Calculated properties

Q: What does PBEsol (partly with r2SCAN force constants) + T-matrix and Boltzmann transport give for the La_Si defect in 4H-silicon carbide (4H, Si(k) site, q = -1, defect concentration 1×10²⁰ cm⁻³, free-carrier scattering neglected) (remark: the same calculation in r2SCAN missed its lab check on dopants that give free carriers; the defect's scattering is probably a little low; from a small supercell, whose images affect the defect strongly)?
A: The mean phonon-defect scattering rate at 2 THz (force-constant perturbation only) is 1.3 ns⁻¹, the mean phonon-defect scattering rate at 3 THz (force-constant perturbation only) is 10 ns⁻¹, the mean phonon-defect scattering rate at 4 THz (force-constant perturbation only) is 120 ns⁻¹, the mean phonon-defect scattering rate at 6 THz (force-constant perturbation only) is 180 ns⁻¹, the mean phonon-defect scattering rate at 8 THz (force-constant perturbation only) is 120 ns⁻¹ and the mean phonon-defect scattering rate at 12 THz (force-constant perturbation only) is 62 ns⁻¹.